compound  symmetry  case  functional  remark  result
(101) surface of α-cristobalite SiO2 bearing 2.4 trimethylsiloxy and 2.4 OH groups per square nanometer  -  C atom (in a molecule with no bond to the surface; bonded to H, O and C) of intact adsorbed benzaldehyde, coverage 0.61 per nm²  r²SCAN on r²SCAN+rVV10 geometries  one of several forms of this termination; at best metastable, as a reacted form is lower; less sure, as electrons probably drifted into a level that the hole pulls down  net Bader charge of the core-ionized carbon atom, core-hole charge included -0.16 e; Bader electrons gained by the adsorbate upon core-hole creation (overestimates the charge transfer) 0.11
4H-SiC  P63mc  interstitial Pt, 4H polytype, charge -2  DFT (r2SCAN)  -  mean net Bader charge of 2 carbon atoms located 3.3 Å from the center of the defect (algebraically higher of 2 site types there) -2.73 e; q_Bader(Si) for one atom 3.4 Å from the defect center 2.68 e; q_Bader(Si) for one atom 3.5 Å from the defect center 2.76 e; q_Bader(C) for one atom 4.7 Å from the defect center -2.71 e
a-Al2O3 (7.2 OH/nm²)  -  C atom (bonded to 4 C; one of 2 alike) of intact adsorbed 2,2,6,6-tetramethyl-3,5-heptanedione (enol), coverage 0.45 per nm²  r²SCAN on r²SCAN+rVV10 geometries  one small patch, and a learned potential made the glass; the surface is metastable, as it has a lower form  ground-state QTAIM charge of C 0.07 e; net Bader charge of the core-ionized carbon atom, core-hole charge included -1.01 e; Bader electrons gained by the adsorbate upon core-hole creation (overestimates the charge transfer) 0.07; spread of the C 1s initial-state shifts across like atoms (highest minus lowest) 0.25 eV